Simulation summary

Formula & System & Theory & Remark & Thermodynamic transition level ε(+1/0) relative to the 4H-SiC valence band maximum [eV] & Thermodynamic transition level ε(0/-1) relative to the 4H-SiC valence band maximum [eV] \\
\hline
interstitial H near the SiO2/4H-SiC interfaces on both polar faces (model 3) & 1.7 Å into the 4H-SiC from interface 1, the Si face, (0001), of 4H-SiC against SiO2, bonded to 1 C at charge +1, bonded to 3 Si at charge -1 & HISS & one site in one model; a metastable level in HSE06; the same calculation in HSE06 missed its lab check & 2.84 & 1.82 \\